Calculated properties

## wurtzite ZnO, Li_{Zn}–Na_{Zn}, charge -1, spin 1/2, about C1 symmetry
DD-PBE0 on HSE06 geometries results
summed spin population Σρ(Li): 0.00 electrons
summed spin population Σρ(Na): 0.01 electrons
summed spin population Σρ(O): 0.97 electrons
summed spin population Σρ(Zn): 0.01 electrons